Computed values

hydroxylated monoclinic HfO2(-111), with 2.3 terminal OH and 2.3 bridging OH per nm², O atom (in C5CrO5; bonded to C; O-C 1.15 Å) of the adsorbed product of the step Cr(CO)6 → Cr(CO)5* + CO, coverage 0.76 per nm² by r2SCAN ΔSCF on r2SCAN+rVV10 geometries (remark: not checked against measurements; the product may have lower forms) => O 1s binding-energy shift excluding final-state relaxation, relative to O bound to C in gaseous Cr(CO)6 -0.87 eV